According to r²SCAN, lead orthogermanate (Pb2GeO4) in Pmc21 has a mass per unit volume of 7.578 g cm⁻³, an average nearest-neighbor distance of 2.045 Å, a lattice constant a of 6.542 Å, a cell length b of 8.614 Å, a c of 8.571 Å and an average distance between Pb and its 3 nearest neighbours of 2.265 Å. According to HSE06, Ga8S8TeSe3 in Pmm2 has a mass per unit volume of 3.846 g cm⁻³, an average nearest-neighbor distance of 2.315 Å, a lattice constant a of 6.926 Å, a cell length b of 7.015 Å, a c of 10.47 Å and an average distance between Te and its 2 nearest neighbours of 2.543 Å. At the HSE06+D3 level, As4Se3SBr4 in Cm shows a mass per unit volume of 4.446 g cm⁻³, an average nearest-neighbor distance of 2.474 Å, a lattice constant a of 12.79 Å, a cell length b of 7.617 Å, a c of 9.295 Å and a conventional unit-cell parameter β of 132.9 degrees. According to PBEsol, WTa2Ru5 in Fmm2 has a mass per unit volume of 14.85 g cm⁻³, an average nearest-neighbor distance of 2.632 Å, a lattice constant a of 5.708 Å, a cell length b of 8.844 Å, a c of 9.314 Å and an average distance between Ta and its 12 nearest neighbours of 2.764 Å. According to r²SCAN, Y2Sb4O8BrCl in I4/mmm has a mass per unit volume of 5.918 g cm⁻³, an average nearest-neighbor distance of 2.330 Å, a lattice constant a of 5.343 Å, a c of 17.85 Å and an average distance between Y and its 8 nearest neighbours of 2.353 Å. According to r²SCAN, Ag8Al3Ga3 in Pm has a mass per unit volume of 8.139 g cm⁻³, an average nearest-neighbor distance of 2.779 Å, a lattice constant a of 5.053 Å, a cell length b of 2.956 Å, a c of 15.85 Å and a conventional unit-cell parameter β of 96.37 degrees. At the PBEsol level, InGaB2As2P2 in P1 shows a mass per unit volume of 4.937 g cm⁻³, an average nearest-neighbor distance of 2.137 Å, a mean nearest-neighbour distance of As of 2.093 Å and a mean nearest-neighbour distance of P of 2.026 Å. At the r²SCAN level, Ca3Cu7Mg2 in R-3m shows a mass per unit volume of 4.835 g cm⁻³, an average nearest-neighbor distance of 2.686 Å, a lattice constant a of 5.379 Å, a c of 25.23 Å and an average distance between Mg and its 6 nearest neighbours of 2.669 Å.